O vacancy with 2 added H atoms near the amorphous HfO2/amorphous InGa3Zn2O8 interface, 5.8 Å deep in a-HfO2, measured from interface 1 by r²SCAN (remark: one site in one model; a metastable level in HSE06; the passivant doesn't stay bonded at the defect; the same calculation in HSE06 missed its lab check) → E(+3/+2) − EV, with EV of amorphous InGa3Zn2O8 0.63 eV
interstitial O near the interface of amorphous Al2O3 on amorphous InGa3Zn2O8, 1.6 Å into the amorphous InGa3Zn2O8 from interface 2, bonded to 1 O at charge +2, bonded to 2 Ga + 1 Zn at charge -2 by HISS (remark: one site in one model; a metastable level in HSE06; the glass itself may hold the carrier; includes a wider rearrangement of the stack; the same calculation in HSE06 missed its lab check) → E(0/-1) − EV, with EV of amorphous InGa3Zn2O8 2.94 eV